First-principles data

Formula  System  Method  Remark  Result
amorphous InGaZnO4 of low density (4.75 g/cm³)  O atom (bonded to 1 In and 3 Zn; 3.53 Å from the defect) at an O vacancy holding one H (charge +1; as H on metal; the missing O was bonded to 2 In, 1 Ga and 1 Zn; nearest metals Zn at 2.1 Å, Ga at 2.2 Å, In at 2.6 Å, In at 2.7 Å and Ga at 3.3 Å)  HSE06 on r²SCAN geometries  such values missed their lab check; a learned potential made the glass  C_Q(¹⁷O) -1.69 MHz
amorphous mixed oxide of indium, gallium and zinc in the atomic proportions 2:1:2  O atom (bonded to 2 In, 1 Ga and 1 Zn; 3.04 Å from the defect) at interstitial H (charge -1; as H on metal; nearest metals Zn at 1.6 Å, Ga at 1.8 Å, In at 3.0 Å, Zn at 3.5 Å and In at 3.5 Å)  r2SCAN  such values missed their lab check; a learned potential made the glass; usually not the lowest form at this charge; includes a lasting rearrangement of the glass  C_Q(¹⁷O) 3.25 MHz; EFG asymmetry parameter η 0.34
amorphous In-Ga-Zn oxide (In:Ga:Zn = 5:1:6)  O atom (bonded to 1 In and 3 Zn at 1.94 to 2.19 Å), defect-free, quenched sample 2  r2SCAN  such values missed their lab check; a learned potential made the glass  C_Q(¹⁷O) -1.48 MHz; EFG asymmetry parameter η 0.33
amorphous mixed oxide of indium, gallium and zinc in the atomic proportions 2:2:1  O atom (bonded to 1 In and 2 Ga; 3.34 Å from the defect) at interstitial H (charge -1; as H on metal; nearest metals Ga at 1.5 Å, Ga at 2.5 Å, In at 2.6 Å, In at 3.0 Å and In at 3.1 Å)  HSE06 on r²SCAN geometries  such values missed their lab check; a learned potential made the glass; usually not the lowest form at this charge; includes a lasting rearrangement of the glass  C_Q(¹⁷O) 2.70 MHz
amorphous mixed oxide of indium, gallium and zinc in the atomic proportions 4:2:3  O atom (bonded to 1 Ga and 3 Zn at 1.90 to 2.09 Å), pristine structure from quench run 6  LAK on r²SCAN geometries  such values missed their lab check; a learned potential made the glass; the sign means little, as η is near 1  C_Q(¹⁷O) -2.10 MHz
amorphous mixed oxide of indium, gallium and zinc in the atomic proportions 2:3:1  O atom (bonded to 2 In and 1 Ga at 1.84 to 2.11 Å), pristine structure from quench run 1  LAK on r²SCAN geometries  such values missed their lab check; a learned potential made the glass  C_Q(¹⁷O) 5.29 MHz
amorphous In-Ga-Zn oxide (In:Ga:Zn = 2:1:1)  O atom (bonded to 2 In, 1 Ga and 1 Zn at 1.86 to 2.46 Å), defect-free, quenched sample 7  r²SCAN with semicore states  such values missed their lab check; a learned potential made the glass  C_Q(¹⁷O) -4.56 MHz
amorphous mixed oxide of indium, gallium and zinc in the atomic proportions 4:1:1  O atom (bonded to 3 In and 1 Ga; 2.52 Å from the defect) at interstitial H (charge -1; as H on metal; nearest metals Zn at 1.8 Å, In at 1.8 Å, In at 2.8 Å, Ga at 2.9 Å and In at 3.0 Å)  r2SCAN  such values missed their lab check; a learned potential made the glass; usually not the lowest form at this charge  C_Q(¹⁷O) -1.62 MHz; EFG asymmetry parameter η 0.60
Ga₂O₃ in the amorphous state  O atom (bonded to 3 Ga; to 4 Ga without the defect; 2.87 Å from the defect) at an O vacancy holding one H (charge -1; as H on metal; the missing O was bonded to 3 Ga; nearest metals Ga at 1.3 Å, Ga at 1.6 Å, Ga at 2.6 Å, Ga at 3.5 Å and Ga at 3.5 Å)  r2SCAN  such values missed their lab check; a learned potential made the glass; metals trap two of the electrons, and in HSE06 such forms are almost never as stable as charge +1  C_Q(¹⁷O) 4.83 MHz; EFG asymmetry parameter η 0.44
amorphous oxide of In and Zn in the atomic ratio 1:1  O atom (bonded to 4 In at 2.09 to 2.45 Å), pristine structure from quench run 3  LAK on r²SCAN geometries  such values missed their lab check; a learned potential made the glass  C_Q(¹⁷O) -2.06 MHz
amorphous mixed oxide of indium, gallium and zinc in the atomic proportions 3:1:2  O atom (bonded to 1 In, 1 Ga and 2 Zn; 3.04 Å from the defect) at an O vacancy (charge +2; the missing O was bonded to 2 In and 1 Ga; nearest metals In at 2.3 Å, In at 2.4 Å, Ga at 2.6 Å, Zn at 3.4 Å and Ga at 3.5 Å)  LAK on r²SCAN geometries  such values missed their lab check; a learned potential made the glass  C_Q(¹⁷O) -3.09 MHz
amorphous mixed oxide of indium, gallium and zinc in the atomic proportions 3:2:1  O atom (neighbours Ga at 1.82 Å (which has 4 O), Ga at 1.93 Å (4 O), In at 2.08 Å (5 O); 2.7 Å from the defect) at an O vacancy (charge +2; the missing O was bonded to 2 In and 1 Ga; nearest metals In at 2.0 Å, In at 2.4 Å, Ga at 2.6 Å, Ga at 3.0 Å and Ga at 3.4 Å)  LAK on r²SCAN geometries  such values missed their lab check; a learned potential made the glass  C_Q(¹⁷O) 4.99 MHz; EFG asymmetry parameter η 0.29
amorphous mixed oxide of indium, gallium and zinc in the atomic proportions 1:3:2  O atom (bonded to 1 Ga and 3 Zn; to 1 In, 1 Ga and 2 Zn without the defect; 3.82 Å from the defect) at interstitial H (charge +1; as a hydroxyl; nearest metals Ga at 2.5 Å, Zn at 2.7 Å, In at 2.8 Å, Ga at 3.4 Å and Ga at 3.4 Å)  r2SCAN  such values missed their lab check; a learned potential made the glass  C_Q(¹⁷O) -3.54 MHz; EFG asymmetry parameter η 0.77
amorphous oxide of Ga and Zn in the atomic ratio 1:5  O atom (bonded to 1 Ga and 3 Zn; 3.18 Å from the defect) at an O vacancy holding one H (charge -1; as H on metal; the missing O was bonded to 4 Zn; nearest metals Zn at 1.8 Å, Zn at 1.8 Å, Zn at 2.2 Å, Zn at 2.7 Å and Zn at 3.3 Å)  r2SCAN  such values missed their lab check; a learned potential made the glass; metals trap two of the electrons, and in HSE06 such forms are almost never as stable as charge +1  C_Q(¹⁷O) 3.36 MHz; EFG asymmetry parameter η 0.34
amorphous oxide of Ga and Zn in the atomic ratio 1:1  O atom (bonded to 2 Ga and 1 Zn; 2.93 Å from the defect) at an O vacancy holding one H (charge -1; as H on metal; the missing O was bonded to 2 Ga and 1 Zn; nearest metals Ga at 1.9 Å, Zn at 1.9 Å, Ga at 2.4 Å, Zn at 3.2 Å and Ga at 3.3 Å)  r2SCAN  such values missed their lab check; a learned potential made the glass; metals trap two of the electrons, and in HSE06 such forms are almost never as stable as charge +1  C_Q(¹⁷O) 3.79 MHz; EFG asymmetry parameter η 0.70
amorphous mixed oxide of indium, gallium and zinc in the atomic proportions 1:2:1  O atom (bonded to 2 Ga and 2 Zn; 3.61 Å from the defect) at interstitial H (charge -1; as H on metal; nearest metals Ga at 1.7 Å, Zn at 1.7 Å, Ga at 2.5 Å, Zn at 2.7 Å and Ga at 3.0 Å)  LAK on r²SCAN geometries  such values missed their lab check; a learned potential made the glass; usually not the lowest form at this charge; includes a lasting rearrangement of the glass; the sign means little, as η is near 1  C_Q(¹⁷O) 3.57 MHz
In₂O₃ in the amorphous state  O atom (bonded to 4 In; 3.28 Å from the defect) at an O vacancy holding two H (charge 0; as two H on metals; the missing O was bonded to 4 In; nearest metals In at 2.1 Å, In at 2.4 Å, In at 2.7 Å, In at 2.8 Å and In at 3.5 Å)  HSE06 on r²SCAN geometries  such values missed their lab check; a learned potential made the glass; includes a lasting rearrangement of the glass  C_Q(¹⁷O) -2.30 MHz
amorphous oxide of Ga and Zn in the atomic ratio 5:1  O atom (bonded to 2 Ga and 1 Zn; 2.60 Å from the defect) at an O vacancy holding one H (charge -1; as H on metal; the missing O was bonded to 3 Ga; nearest metals Ga at 1.5 Å, Ga at 1.7 Å, Ga at 2.1 Å, Ga at 3.2 Å and Ga at 3.4 Å)  LAK on r²SCAN geometries  such values missed their lab check; a learned potential made the glass; metals trap two of the electrons, and in HSE06 such forms are almost never as stable as charge +1  C_Q(¹⁷O) 5.05 MHz
amorphous In-Zn oxide (In:Zn = 5:1)  O atom (bonded to 2 In and 2 Zn at 1.98 to 2.30 Å), defect-free, quenched sample 2  LAK on r²SCAN geometries  such values missed their lab check; a learned potential made the glass  C_Q(¹⁷O) -2.26 MHz
amorphous mixed oxide of indium, gallium and zinc in the atomic proportions 1:4:1  O atom (bonded to 3 Ga at 1.86 to 1.99 Å), pristine structure from quench run 1  r²SCAN with semicore states  such values missed their lab check; a learned potential made the glass  C_Q(¹⁷O) 6.32 MHz
amorphous oxide of In and Zn in the atomic ratio 1:5  O atom (bonded to 4 Zn; 3.17 Å from the defect) at an O vacancy holding one H (charge -1; as H on metal; the missing O was bonded to 4 Zn; nearest metals Zn at 1.8 Å, Zn at 1.9 Å, Zn at 2.1 Å, Zn at 2.7 Å and Zn at 3.1 Å)  r2SCAN  such values missed their lab check; a learned potential made the glass; it may ionize in a larger cell; metals trap two of the electrons, and in HSE06 such forms are almost never as stable as charge +1; the sign means little, as η is near 1  C_Q(¹⁷O) -1.99 MHz; EFG asymmetry parameter η 0.94
amorphous In-Ga-Zn oxide (In:Ga:Zn = 1:1:2)  O atom (bonded to 4 Zn; 3.04 Å from the defect) at an O vacancy holding one H (charge +1; as H on metal; the missing O was bonded to 2 In and 2 Zn; nearest metals Zn at 1.8 Å, In at 2.1 Å, In at 2.3 Å, Zn at 2.5 Å and In at 3.1 Å)  LAK on r²SCAN geometries  such values missed their lab check; a learned potential made the glass  C_Q(¹⁷O) -1.99 MHz
amorphous mixed oxide of indium, gallium and zinc in the atomic proportions 1:3:6  O atom (bonded to 1 In, 1 Ga and 1 Zn; 3.11 Å from the defect) at an O vacancy holding one H (charge +1; as H on metal; the missing O was bonded to 2 In, 1 Ga and 1 Zn; nearest metals In at 1.8 Å, Zn at 2.2 Å, Ga at 2.2 Å, In at 2.5 Å and Zn at 3.4 Å)  HSE06 on r²SCAN geometries  such values missed their lab check; a learned potential made the glass; includes a lasting rearrangement of the glass  C_Q(¹⁷O) 4.74 MHz